Sn2W2S6TeSe (P3m1, #156) was studied in rVV10, where its mass per unit volume equals 6.115 g/cc, its mean nearest-neighbor separation equals 2.568 angstrom, its unit-cell edge length a equals 3.583 angstrom, its cell parameter along the c axis equals 24.52 angstrom and its average distance from the W site to the atoms in its nearest-neighbour shell equals 2.523 angstrom.
the rhenium molybdenum oxide ReMoO6 (P4/mnc, #128) was studied in LDA, where its mass per unit volume equals 5.992 g/cc, its mean nearest-neighbor separation equals 1.859 angstrom, its unit-cell edge length a equals 5.291 angstrom and its cell parameter along the c axis equals 7.488 angstrom.
the cesium thallium fluoride CsTlF3 (Fm-3m, #225) (-1% biaxial strain in the (001) plane) was studied in LDA, where its mass per unit volume equals 6.556 g/cc, its mean nearest-neighbor separation equals 2.407 angstrom, its minimum first-shell distance around Cs equals 3.269 angstrom, its longest Cs bond length in the first coordination shell equals 3.293 angstrom and its strain perpendicular to the (001) plane equals 0.520 %.
Within GGA-PBE, the hafnium vanadium oxide HfVO4 (I-4m2, #119) is found to have a mass per unit volume of 6.450 g/cc, a mean nearest-neighbor separation of 1.969 angstrom, a unit-cell edge length a of 3.874 angstrom, a cell parameter along the c axis of 10.06 angstrom and an average distance from the Hf site to its 6 nearest neighbors of 2.069 angstrom.